At the r2SCAN on HSE06 geometries level, a Be–vacancy defect pair (BeGa–VGa) in GaN (charge -2, spin 1, about C1 symmetry, nucleus: Ga with 4 N at 1.92 to 1.99 Å, 3.74 Å from the atom with the most spin) shows a quadrupole coupling eQVzz/h of ⁶⁹Ga of 20.3 MHz and a net spin on the atom (in its Voronoi cell) of -0.007 electrons. According to HSE, a Zn–H defect pair (Zn_Ga–H_i) in beta-Ga2O3 (charge +1, spin 1/2, on the Ga site with 4 O at a mean 1.84 Å, about C1 symmetry, nucleus: Ga with 6 O at 1.92 to 2.06 Å, 2.04 Å from the atom with the most spin) (remark: the sign means little, as η is near 1) has a quadrupole coupling eQVzz/h of ⁶⁹Ga of 11.6 MHz and a field-gradient asymmetry η of 0.95.